Calculated properties

crystal, space group, system, theory, change in volume [%]
hexagonal close-packed Rh, -, under an applied pressure of 4 GPa, r2SCAN meta-GGA, -1.373
Li2HgBr4, #121, under an applied pressure of 1 GPa, r2SCAN meta-GGA, -6.295
MgZn2S3, I-4m2, at 3 GPa, r2SCAN meta-GGA, -3.686
Cu3AsSe3S, #160, under an applied pressure of 4 GPa, r2SCAN meta-GGA, -4.928
Sn6STe5, #164, under an applied pressure of 3 GPa, r2SCAN meta-GGA, -5.712
Si5CGe4, #119, under an applied pressure of 6 GPa, r2SCAN meta-GGA, -5.364
WMo3SSe7, #156, under an applied pressure of 4.5 GPa, r2SCAN+D3(BJ), -7.114
Mg2SiO4, #122, under an applied pressure of 1.5 GPa, r2SCAN meta-GGA, -2.370
ordered Cd0.75Hg0.25Te, #160, under an applied pressure of 1 GPa, HSE06 hybrid DFT, -2.346
Al2NP, #160, under an applied pressure of 2.5 GPa, r2SCAN meta-GGA, -1.952
KNi2Se2, #139, under an applied pressure of 8 GPa, GGA-PBEsol, -11.78
IrPt2Al2, P-3m1, at 10 GPa, r2SCAN meta-GGA, -4.332
ScZn3InO6, #160, under an applied pressure of 8 GPa, r2SCAN meta-GGA, -4.591
LaYO3, P-3m1, at 7.5 GPa, r2SCAN meta-GGA, -5.096
Bi2VSbO8, #82, under an applied pressure of 10 GPa, r2SCAN meta-GGA, -6.314
Sc2In2AlN5, #160, under an applied pressure of 4 GPa, r2SCAN meta-GGA, -1.808